ScCoC2 (scandium cobalt carbide) in P4/nmm; r2SCAN; mass density 5.31 g cm⁻³; E_compound − E_competing phases 9 meV/atom; cohesive energy of the solid 6.34 eV per atom; electronic density of states at the Fermi level N(E_F) 0.11 per eV per atom